Computed values

tetragonal Co2Ti5ZnZr2 (P4/mbm) was studied in r²SCAN, where its mean atoms-in-molecules (AIM) basin volume for Zr equals 19.5 Å³, its mean atoms-in-molecules (AIM) basin volume for Ti equals 12.9 Å³, its mean atoms-in-molecules (AIM) basin volume for Co equals 20.4 Å³ and its mean atoms-in-molecules (AIM) basin volume for Zn equals 22.0 Å³.

monoclinic BeF6KSc (P2_1/m) was studied in r²SCAN, where its mean atoms-in-molecules (AIM) basin volume for K equals 17.6 Å³, its mean atoms-in-molecules (AIM) basin volume for Be equals 1.3 Å³, its mean atoms-in-molecules (AIM) basin volume for Sc equals 8.0 Å³ and its mean atoms-in-molecules (AIM) basin volume for F equals 13.2 Å³.